First-principles data

trigonal GaAl5N6 in #157, O_N center (site 2 of 3), 1 in every 18 substituted
functional: DFT (r2SCAN)
net μ_spin per cell: 0.999 μB
maximum spin magnetic moment on a single atom: 0.283 μB

trigonal BaCa2S3 in #164, As_S center (next to 6 Ca), 1 in every 12 substituted
functional: PBEsol+D3(BJ)
net μ_spin per cell: 1 μB
maximum spin magnetic moment on a single atom: 0.627 μB

trigonal ordered In0.75Ga0.25Te0.5Se0.5 in #156, Pb_In center (next to 1 In and 3 Te), 1 in every 12 substituted
functional: r2SCAN+rVV10
remark: doubtful: the moment doesn't fit the electron count, so bands are partly filled on this k-mesh
net μ_spin per cell: 0.707 μB
maximum spin magnetic moment on a single atom: 0.087 μB

Pb2ZrTiO6 in Pmm2, Bi substituting for Pb, 25% Bi
functional: PW91
net μ_spin per cell: 0.958 μB
maximum spin magnetic moment on a single atom: 0.354 μB